First-principles data

When the reaction Ru(dmbd)(CO)3* → Ru(CO)3* + dmbd* on Al/Ru-terminated RuAl(110) (dmbd: 2,3-dimethylbutadiene) is calculated with harmonic transition-state theory on r²SCAN+rVV10//rev-vdW-DF2 (remark: the same calculation in rev-vdW-DF2 missed its lab check on barriers; only an estimate, as no saddle converged; the slab's lower magnetic state isn't used), the log10 of the rate constant of the forward reaction in s⁻¹ at 200 °C is -0.5, the log10 of the rate constant of the forward reaction in s⁻¹ at 300 °C is 2.1, the log10 of the rate constant of the forward reaction in s⁻¹ at 400 °C is 3.9, the base-10 logarithm of the per-site reverse rate constant in s⁻¹ at 300 °C and unit coverages is -9.9 and the log10 of the reaction probability per gas-surface collision at 300 °C is 0.0.
When the band of the antisymmetric C-H stretch of CH3 bonded to N (2 modes per cell) at the reacting site before the step NMe2* + H* → HNMe2 (earlier: HNMe2 dissociates at a bond to H) on uncovered (111) face of iridium (1.0 nm² per periodic cell) is calculated with r²SCAN+rVV10 (remark: not checked against measurements), the integrated IR absorption intensity per cell, polarised along the surface normal is 0.0 km/mol.
We ran PBE0-D3(BJ)/SMD//B3LYP-D4 on the Si-H bond of Si(SiH3)(OH)2-H, a cluster model of Si, cleaved in water by HF2⁻ with NH4⁺ (3 additional explicit water molecules, 1 M preassociated etchant, associative pathway) (remark: this method missed its lab check) and found that its Gibbs free energy of the reactant complex relative to the separated reactants at 25 °C is 10.9 kJ/mol, its G_rel of the 1st TS (forming Si–F bond, 25 °C, zero at separated reactants) is 48.5 kJ/mol, its Gibbs free energy of the intermediate (adduct) relative to the separated reactants at 25 °C is 31.8 kJ/mol, its ΔG(separated reactants → TS2) at 25 °C (2 H transfers with Si–H bond breaking) is 55.4 kJ/mol and its Gibbs free energy of the product complex relative to the separated reactants at 25 °C is -81.4 kJ/mol.
We ran r²SCAN+rVV10 on zinc blende GaN with Be on 4.17% of the cation sites and Sn on 4.17% of the cation sites (stress-free, one quasi-random Ga44Be2Sn2N48 cell) and found that its cell volume per cation is 22.61 Å^3.
We ran r²SCAN ΔSCF on a hydroxyl's O at an O vacancy holding two H (charge +2) in amorphous indium gallium zinc oxide with an atomic ratio of In:Ga:Zn = 1:2:1 (remark: a learned potential made the glass; without the cell's charged background, about 0.2 eV higher per unit of positive charge; some sites include a lasting rearrangement of the glass) and found that its mean O 1s core-level binding-energy shift over 8 sites (relative to the O mean in the defect-free film) is 1.47 eV, its O 1s binding energy minus its mean over O atoms in the defect-free film, lowest of 8 sites is 0.86 eV and its ΔBE(O 1s) relative to the O mean in the defect-free film (max of 8 sites) is 2.08 eV.
We ran r²SCAN+rVV10 on the ligand transfer O* + PCl3 → O-PCl2* + Cl*, which hands Cl to a top Al atom (originally bonded to 3 O) on bare amorphous Al2O3 surface (1.11 nm² slab cell) (remark: not checked against measurements; no saddle was found; one patch of a glass that a learned potential made; the barrier from the intact adsorbed state is unknown) and found that its activation barrier from the start of the path is 0.00 eV.
We ran GGA-PBEsol on the polar o-phase of ZrO2 (Pca2₁) ((101) film at +1% in-plane biaxial strain, single-domain switching via the tetragonal structure) (remark: the same calculation in r2SCAN+rVV10 missed its lab check; real films switch at far lower fields) and found that its forward intrinsic coercive field (maximum-slope estimate from the switching path) is 10.0 MV/cm and its intrinsic coercive field from the maximum slope of the switching path, backward is 10.0 MV/cm.
When the reaction NiCp2(g) + 3 SiH2I2(g) → NiSi2(s) + CpH(g) + 5/2 C2H4(g) + SiI2(g) + 2 I2(g) is calculated with CCSD(T) with measured sublimation enthalpies and rev-vdW-DF2's formation energy of the solid, the ΔHr at 298 K is 2.61 eV.
We ran r²SCAN on an O atom (bonded to 1 In and 3 Zn; 2.78 Å from the defect) at interstitial H (charge -1; as H on metal; nearest metals Zn at 1.7 Å, In at 1.9 Å, Zn at 2.8 Å, Zn at 3.0 Å and Zn at 3.4 Å) in amorphous In-Zn mixed oxide with a molar In-to-Zn ratio of 2:1 (remark: not checked against measurements; a learned potential made the glass; usually not the lowest form at this charge; includes a lasting rearrangement of the glass; without the cell's charged background, about 0.2 eV higher per unit of positive charge; with the core hole its sign may differ) and found that its initial-state O 1s binding energy relative to the average for oxygen in the defect-free film is -0.26 eV and its defect-induced initial-state shift in the O 1s binding energy of the same atom is 0.08 eV.
When Zn-site Sb in ZnInGaO4 (R3m) (ordered cell, defect charge +2, 1 unpaired e⁻, free-carrier scattering omitted, nd = 1e20 cm⁻³, isotropic average) is calculated with PBEsol (partly with r²SCAN force constants) + T-matrix and Boltzmann transport (remark: the same calculation in r2SCAN missed its lab check on dopants that give free carriers; the defect's scattering is probably a little low; leaves out scattering by the defect's spin or reorientation; the real, disordered material conducts heat much less well; probably a little high, from the phonon mesh), the suppression of the phonon thermal conductivity at 300 K is 32 % and the 1/κ_defective − 1/κ_pristine at 300 K is 21 m K/kW.
We ran PBE0-D3(BJ)/SMD//B3LYP-D4 on acid hydrolysis of the Si-C bond of SiF3-C2H5 by H3O⁺ in water (cluster model of an as-deposited or plasma-treated low-k film) (3 extra explicit H2O, [etchant] = 1 M, associative pathway) (remark: this method missed its lab check; probably too high, as the hydronium must stay beside the bond) and found that its Gibbs free energy barrier at 25 °C (largest rise from the reactants or any preceding minimum) is 175.8 kJ/mol and its lg(k/s⁻¹) per bond from Eyring theory at 25 °C and c(etchant) = 1 mol/L is -18.0.
When an O atom (of a hydroxyl; neighbours Ga at 1.97 Å (which has 5 O), Ga at 1.99 Å (6 O); H at 0.970 Å; 0.97 Å from the defect) at interstitial H (charge +1; as a hydroxyl; nearest metals Ga at 2.5 Å, Ga at 2.5 Å, Ga at 2.7 Å, Ga at 3.3 Å and Ga at 3.5 Å) in amorphous In-Ga mixed oxide with a molar In-to-Ga ratio of 1:2 (broadened by 1 eV, energy scale aligned to the experimental peak of ZnO) is calculated with r²SCAN with half a core hole (remark: not checked against measurements; a learned potential made the glass), the σ_peak (O K-edge absorption, 1st of 3 peaks) is 1.44 Mb, the O K-edge XAS intensity at the top of peak 2 of 3 (as a cross section) is 1.13 Mb and the O K-edge XANES peak cross-section (peak 3 of 3) is 0.51 Mb.
When the gas-phase ligand exchange TiCpCl3 + SiH3N(CH3)2 → Ti(N(CH3)2)CpCl2 + SiH3Cl is calculated with PW6B95-D3(BJ)//ωB97X-D3(BJ) (remark: not checked against measurements), the enthalpy of the singlet transition state relative to the separated reactants at 298 K is 45.5 kJ/mol.
We ran optB88-vdW//rev-vdW-DF2 on CF3CCHC(CF2)O adsorbed on Al/Cu-terminated θ-CuAl2(101) (remark: the same calculation in rev-vdW-DF2 missed its lab check) and found that its formation energy (gas-phase reference states: H2O, CH4, HF, H2) is 7.62 eV.
When the reaction HI* + O* → OH* + I* on Si-terminated ZrSi2(021) (axes c < a < b) is calculated with r²SCAN+rVV10//rev-vdW-DF2 (remark: not checked against measurements), the energy of reaction with all species adsorbed separately is -1.65 eV.
We ran HSE on Al-site Pt in α-AlF3 (R-3c) (remark: this charge state isn't settled) and found that its nearest-neighbor Pt-F distance (charge state -1) is 2.12 Å, its displacement of Pt from the lattice site in charge state -1 is 0.00 Å, its nearest-neighbor Pt-F distance (charge state -2) is 1.93 Å, its displacement of Pt from the lattice site in charge state -2 is 1.08 Å, its nearest-neighbor Pt-F distance (charge state -3) is 1.96 Å and its displacement of Pt from the lattice site in charge state -3 is 1.29 Å.
We ran r²SCAN ΔSCF on r²SCAN+rVV10 geometries on an O atom (bonded to C, and to Hf of the surface) of intact adsorbed dicobalt hexacarbonyl tert-butylacetylene on F-terminated m-HfO2(-111) (18.3 F nm⁻²) (adsorbed at an areal density of 0.76/nm²) (remark: not checked against measurements; the surface is metastable, as it has a lower form; a bond of the surface opens) and found that its initial-state part of the O 1s shift (relative to O bonded to C in gaseous CCTBA) is 1.31 eV.
We ran HISS on Hf-site Sr in HfZrO4 (Pc) (spin state with total moment 1 μB for defect charge -1 and 0 μB for defect charge -2) (remark: one charge is never the lowest (negative U); the host also self-traps holes; such values missed their lab check) and found that its vertical valence-band-to-defect transition energy, initial charge -1 is 3.27 eV.
We ran r²SCAN ΔSCF on Ga-site Pt in β-Ga2O3 (charge -1, on the Ga site with 6 O at 1.94 to 2.07 Å, atom: Pt with 5 O at 2.02 to 2.61 Å, part of the defect) (remark: such values missed their lab check, which had only other elements) and found that its Pt 4f core-level binding energy shift relative to substitutional Pt on the Ga site in charge state +1 is -4.12 eV, its initial-state Pt 4f binding-energy shift with respect to the Pt_Ga defect with charge +1 is -4.47 eV and its final-state screening term in ΔEB(Pt 4f) relative to Pt_Ga(q = +1) is 0.35 eV.
We ran PBEsol ΔSCF on r²SCAN+rVV10 geometries on an In atom (in C2H6In; bonded to 2 C, and to O of the surface) of the adsorbed product of the step InMe3 → InMe2* + Me* on (2×2)-O_hcp/Ru(0001) at θ_O = 0.25 (adsorbed at an areal density of 0.99/nm²) (remark: its lab check passed, but had no case like this; its calibration, in a metal, may not carry over; the product may have lower forms) and found that its EB(In 3d5/2) (EF = 0, calibrated to one experimental line) is 445.29 eV.
When dissociation of adsorbed MoOI into MoI* and O* on Si-terminated Mo5Si3(110) is calculated with r²SCAN+rVV10//rev-vdW-DF2 (remark: this method puts whole depositions too far uphill), the energy of reaction with all species adsorbed separately is -0.18 eV.
When an In atom (bonded to 5 O; 3.85 Å from the defect) at an O vacancy (charge 0; the missing O was bonded to 1 In and 2 Zn; nearest metals Zn at 1.6 Å, Zn at 1.6 Å, In at 2.1 Å, Zn at 2.8 Å and In at 3.0 Å) in amorphous indium gallium zinc oxide with an atomic ratio of In:Ga:Zn = 1:1:2 is calculated with r²SCAN (remark: such values missed their lab check, which had only other elements; a learned potential made the glass; the sign means little, as η is near 1), the ¹¹⁵In nuclear quadrupole coupling constant (C_Q) is -163 MHz and the electric-field-gradient (EFG) asymmetry η is 0.91.
When a Zn–vacancy defect pair (Zn_Ga–Va_N) in GaN (charge +1, spin 1/2, about Cs symmetry, nucleus: Ga with 4 N at 1.93 to 1.98 Å, 3.08 Å from the atom with the most spin, mean of 2 alike) is calculated with PBEsol on HSE06 geometries (remark: this charge is never the stable one; rough, as it's sensitive to the k-mesh; the isotropic part lacks core polarization), the A_iso(⁶⁹Ga) is 38.3 MHz and the ⁶⁹Ga anisotropic hyperfine parameter b (A∥ = a + 2b) is 1.89 MHz.
We ran r²SCAN molecular dynamics on the recoil ejection of H2S from the surface of monolayer MoS2 with 8.6 H per nm² added (individual trajectory after a 0.1942 eV surface-normal kick toward the vacuum on H2S as a whole, linked to the slab by 1 S–Mo bond, its S located 0.66 Å below the uppermost atom, 1.40 nm² cell at 0 K) and found that its strongest force attracting the H2S species back towards the surface is 0.26 eV/Å, its vertical displacement of H2S at maximum force is 0.230 Å, its off-normal angle of the H2S trajectory as it gets clear of the surface is 26 deg, its in-plane translational energy of H2S on leaving the surface is 0.07 eV, its KE_rot + KE_vib of H2S as it clears the surface is 0.01 eV and its substrate kinetic energy as H2S escapes from the surface is 0.14 eV.
We ran r²SCAN ΔSCF on r²SCAN+rVV10 geometries on an O atom (in CH4GaO; bonded to H and Ga; accepting an H bond from O, donating an H bond to O) of the adsorbed product of the step O-GaMe2* + H2O → O-GaMe(OH)* + CH4 (earlier: GaMe3 binds at O-H and loses Me as CH4) on hydroxylated rutile SnO2(110) (OH_t 4.7 nm⁻², OH_br 4.7 nm⁻²) (adsorbed at an areal density of 0.78/nm²) (remark: not checked against measurements; the product may have lower forms) and found that its shift in O 1s core ionisation energy relative to oxygen attached to 2 H in H2O gas is -3.27 eV, its O 1s initial-state shift vs. O bound to 2 H in H2O(g) is -0.13 eV and its screening contribution to the O 1s binding energy shift with respect to O bound to 2 H atoms in gaseous H2O is -3.14 eV.
When Cu at the Σ5 (210)[001] symmetric tilt grain boundary in bcc W (1.11 solute atoms per nm²) is calculated with GGA-PBEsol (remark: the same calculation in r2SCAN missed its lab check), the solute segregation energy from its most stable site in bulk W to the most favourable segregation site (negative for exothermic segregation) is -1.57 eV.
We ran ωB97X-D3(BJ) on the transition state of the gas-phase reaction Ru(acac)2(CO) + C6H5OH → RuH(OC6H5)(acac)2(CO) (singlet path; second reactant: a molecular model of a phenolic hydroxyl; surface modeled: an oxidised carbon mask, or a resist; acac: acetylacetonate) and found that its abs(ν_imag) is 245 cm^-1, its length of the extra carbon-hydrogen bond connecting the two reaction partners is 1.38 Å, its Mayer bond order of the extra carbon–hydrogen bond connecting the two reactant fragments is 0.36 and its Hirshfeld fragment charge (first reactant) is 0.36 e.
We ran HSE06 ΔSCF on a Hf atom (bonded to 5 O at 1.96 to 2.32 Å and 1 Zr at 3.63 Å; 2.1 Å from the defect's centre; 0.9 Å into the amorphous Hf0.5Zr0.5O2 from the interface) at an O vacancy (charge 0; 2.7 Å into the amorphous Hf0.5Zr0.5O2 from the interface) in a stack of amorphous SiO2 capped with amorphous Hf0.5Zr0.5O2 (remark: atoms' shifts narrowly missed their lab check; one small model of the interface; the frozen core made Hf's shifts 21% too large in test molecules) and found that its EB(Hf 4f, with defect) − EB(Hf 4f, same atom without defect) is -0.84 eV.
When La migration by the interstitial mechanism in cubic Sc2O3 (Ia-3) (path: the lowest for long-range travel, charge +3) is calculated with GGA-PBEsol (remark: a rival form or path lies close; not checked against measurements), the lowest eigenvalue of the saddle-point elastic dipole tensor relative to the orientation-averaged ground state (positive for lattice expansion) is 2.1 eV, the ΔP2 (ΔP1 ≤ ΔP2 ≤ ΔP3), principal values of the saddle-point elastic dipole minus the orientation-averaged ground-state dipole, positive = expansive is 8.1 eV and the largest principal value of the saddle-point elastic dipole tensor relative to the orientationally averaged ground-state dipole tensor (positive for lattice expansion) is 12.0 eV.
When Pd at an interstitial site in alpha-GeSe is calculated with HSE (remark: a lower state may be missing; a charge may not be stable; this method missed its lab check on levels), the zero-phonon line for electron capture in charge state +1 is 0.99 eV.
We ran HSE on an O vacancy with added H near the interface of Al2O3 on 4H-SiC(0001) (0.8 Å into the amorphous Al2O3 from interface 1, the Si face, (0001), of 4H-SiC against Al2O3) (remark: one site in one model) and found that its integrated spin density in charge state -1 is 0.00 μ_B, its closest-neighbor bond length of the H atom, to Si, charge state -1 is 1.491 Å and its Q(H) from IAO analysis, charge state -1 is -0.13 e.
When dissociation of adsorbed MoI into adsorbed Mo and I on Si-terminated Mo3Si(110) precovered with 11.8 Si per nm² (slab cell with a surface area of 1.35 nm²) is calculated with RPBE//rev-vdW-DF2 (remark: this method puts whole depositions too far uphill; the surface itself rearranges), the energy of reaction with all species adsorbed separately is 0.20 eV.